Crystal, System, Method, Remark, Result
the gas-phase ligand exchange WHCl4 + AlH3 → WH2Cl3 + AlH2Cl, -, ωB97X-D3(BJ), a structure keeps a stray imaginary mode, W-H distance (new bond in the first product) 1.67 Å; W-H Mayer bond order (new bond in the first product) 0.92; Hirshfeld charge on the W in the first product 0.44 e
clean Cu(111) surface, "one impact of a neutral 25 eV Kr atom, impacting along the normal, in-plane distances 0.71 Å and 1.90 Å from two uppermost Cu atoms, at 0 K, when the force on the projectile peaks", PBEsol on r2SCAN geometries, "not checked against measurements; one trajectory, not a mean", potential energy (relative to the slab at rest and the projectile far away) 10.46 eV
amorphous SiO2 surface with 4.1 OH groups per square nanometer, "reaction O-H* + Si2Cl6 → O-SiCl3* + SiHCl3 (first ligand exchange; SiCl3 = trichlorosilyl), simulation cell of area 1.45 nm²", transition-state theory on r2SCAN+rVV10, this method missed its lab check on barriers; a lower path may exist; one patch of a glass that a learned potential made, "log10 of the rate of crossing the barrier in s⁻¹ (from the gas at 1 Torr, per free site, 100 °C) -12.7; log10 of the rate of crossing the barrier in s⁻¹ (from the gas at 1 Torr, per free site, 200 °C) -10.1; log10 of the rate of crossing the barrier in s⁻¹ (from the gas at 1 Torr, per free site, 300 °C) -8.4; log10 of the rate of crossing the barrier in s⁻¹ (from the gas at 1 Torr, per free site, 400 °C) -7.1; log10 of the rate constant of crossing the barrier in s⁻¹ (from the adsorbed state, 100 °C) -9.4; log10 of the rate constant of crossing the barrier in s⁻¹ (from the adsorbed state, 200 °C) -5.0"
gas-phase dissociative electron attachment e⁻ + Ti(CH2tBu)Cl3 → TiCl3⁻ + CH2tBu, -, r2SCAN-D4//ωB97X-D3(BJ), not checked against measurements, thermochemical threshold energy at 0 K 0.36 eV